We ran rev-vdW-DF2 on the transition state for Si penetration into the Al-terminated Al₃Ta(110) surface (1.4 Si atoms/nm², between its most stable site on the surface and that 2.15 to 5 Å deep) (remark: the saddle leads to a state with a displaced host atom) and found that its lower of the two Si vibrational frequencies perpendicular to the path (host atoms fixed) is 346 cm-1 and its vibrational wavenumber of Si in the frozen host (upper of two modes normal to the path) is 394 cm-1.
When atomic Si on the Pd(100) surface (1.6 Si atoms/nm², most stable site) is calculated with rev-vdW-DF2, the vibrational wavenumber of Si in the frozen host (lowest of its three modes) is 206 cm-1, the middle of three vibrational eigenfrequencies with only the Si atom free to move is 361 cm-1 and the highest of the three vibrational frequencies of Si (host atoms fixed) is 361 cm-1.
When atomic Si on the Al/Ir-terminated IrAl(110) surface (2.0 Si atoms/nm², most stable site) is calculated with rev-vdW-DF2, the vibrational wavenumber of Si in the frozen host (lowest of its three modes) is 132 cm-1, the middle of three vibrational eigenfrequencies with only the Si atom free to move is 228 cm-1 and the highest of the three vibrational frequencies of Si (host atoms fixed) is 323 cm-1.
We ran rev-vdW-DF2 on Si absorbed interstitially just under the (111) surface of Mo (Si: 1.9 at./nm², strongest-binding site 2.15–4.3 Å deep) and found that its vibrational wavenumber of Si in the frozen host (lowest of its three modes) is 368 cm-1, its middle of three vibrational eigenfrequencies with only the Si atom free to move is 385 cm-1 and its highest of the three vibrational frequencies of Si (host atoms fixed) is 570 cm-1.
When Si adsorbed on Al-terminated RuAl(100) (lowest-energy site at a coverage of 1.4 Si/nm²) is calculated with rev-vdW-DF2, the vibrational wavenumber of Si in the frozen host (lowest of its three modes) is 205 cm-1, the middle of three vibrational eigenfrequencies with only the Si atom free to move is 206 cm-1 and the highest of the three vibrational frequencies of Si (host atoms fixed) is 246 cm-1.